Simulation summary

[PBE] Ti₂GaAl in Cmmm, #65: lattice parameter along the a axis = 5.630 Å, lattice parameter b = 8.061 Å, c = 2.824 Å, density = 4.988 g/cc, nearest-neighbor distance averaged over all atoms = 2.815 Å, d_min(Al–first shell) = 2.815 Å
[PBE] Li₂TiWO₆ in R3, #146, -1.5% [0001] uniaxial strain: lattice parameter along the a axis = 5.129 Å, c = 13.51 Å, density = 5.529 g/cc, nearest-neighbor distance averaged over all atoms = 1.892 Å, d_min(Li–first shell) = 2.052 Å, largest Li–ligand distance in the first coordination shell = 2.276 Å
[PBEsol] SnSi2 in I-4m2, -1.5% biaxial strain in the (001) plane: lattice parameter along the a axis = 4.039 Å, c = 17.66 Å, density = 4.032 g/cc, nearest-neighbor distance averaged over all atoms = 2.472 Å, d_min(Sn–first shell) = 2.549 Å, largest Sn–ligand distance in the first coordination shell = 2.560 Å
[PBEsol] PtPd₂Ni₅Si₈ in Pm, #6, -3% (100) biaxial strain: lattice parameter along the a axis = 5.471 Å, lattice parameter b = 3.288 Å, c = 11.15 Å, density = 7.667 g/cc, nearest-neighbor distance averaged over all atoms = 2.293 Å, d_min(Pt–first shell) = 2.371 Å
[PBEsol] GaAlSb₂ in R3m, #160: lattice parameter along the a axis = 4.337 Å, c = 21.25 Å, density = 4.897 g/cc, nearest-neighbor distance averaged over all atoms = 2.652 Å
[PBE] matlockite (PbFCl): lattice parameter along the a axis = 4.141 Å, c = 7.375 Å, density = 6.873 g/cc, nearest-neighbor distance averaged over all atoms = 2.749 Å; vs expt.: a = 4.09, c = 7.21 Å (matlockite), density 7.05 g/cm³ (tetragonal, 298 K)
[PBEsol] B4As3Sb in Cm: lattice parameter along the a axis = 11.47 Å, lattice parameter b = 3.459 Å, c = 6.001 Å, density = 5.519 g/cc, nearest-neighbor distance averaged over all atoms = 2.084 Å, lattice angle β of the conventional cell = 99.98 degrees
[PBE] Hf₃ZrNb₂N₆ in P3m1, #156, -3% (0001) biaxial strain: lattice parameter along the a axis = 3.100 Å, c = 16.04 Å, density = 11.15 g/cc, nearest-neighbor distance averaged over all atoms = 2.220 Å, d_min(Hf–first shell) = 2.209 Å, largest Hf–ligand distance in the first coordination shell = 2.250 Å
[rev-vdW-DF2] WMo₃Te₈ in Pmm2, #25, -0.8% (010) biaxial strain: lattice parameter along the a axis = 3.506 Å, lattice parameter b = 14.13 Å, c = 6.075 Å, density = 8.234 g/cc, nearest-neighbor distance averaged over all atoms = 2.727 Å, d_min(Mo–first shell) = 2.726 Å
[PBEsol] In₂AlGaO₆ in R3, #146, +2.4% (0001) biaxial strain: lattice parameter along the a axis = 5.357 Å, c = 13.47 Å, density = 6.281 g/cc, nearest-neighbor distance averaged over all atoms = 1.999 Å, d_min(Ga–first shell) = 1.999 Å, largest Ga–ligand distance in the first coordination shell = 2.103 Å
[PBE] Hf₂TiNbN₄ in Pmn2₁, #31, -2% (001) biaxial strain: lattice parameter along the a axis = 3.001 Å, lattice parameter b = 10.60 Å, c = 5.356 Å, density = 10.79 g/cc, nearest-neighbor distance averaged over all atoms = 2.173 Å, d_min(Ti–first shell) = 2.143 Å
[r2SCAN] Ti₃MoN₂ in Imm2, #44: lattice parameter along the a axis = 4.170 Å, lattice parameter b = 4.175 Å, c = 8.593 Å, density = 5.940 g/cc, nearest-neighbor distance averaged over all atoms = 2.026 Å, d_min(Ti–first shell) = 1.983 Å
[r2SCAN] Hf₂Zr₂C₃N in R3̄m, #166, -1% (0001) biaxial strain: lattice parameter along the a axis = 3.254 Å, c = 32.37 Å, density = 9.895 g/cc, nearest-neighbor distance averaged over all atoms = 2.278 Å, d_min(N–first shell) = 2.326 Å, largest N–ligand distance in the first coordination shell = 2.326 Å
[PBEsol] ScAl2F9 in P4/mmm (remark: doubtful): lattice parameter along the a axis = 3.781 Å, c = 11.17 Å, mean bond length between the Sc site and its 6 nearest neighbours = 1.937 Å
[PBEsol] Ti₅CN₄ in R3̄m, #166: lattice parameter along the a axis = 2.986 Å, c = 36.62 Å, density = 5.417 g/cc, nearest-neighbor distance averaged over all atoms = 2.106 Å, d_min(C–first shell) = 2.112 Å, largest C–ligand distance in the first coordination shell = 2.112 Å
[PBEsol] CdNi₃O₄ in Pm3̄m, #221, +1% [111] uniaxial strain: lattice parameter along the a axis = 4.298 Å, density = 7.374 g/cc, nearest-neighbor distance averaged over all atoms = 2.149 Å, d_min(Ni–first shell) = 2.149 Å, largest Ni–ligand distance in the first coordination shell = 2.149 Å, average lateral strain = -0.427 %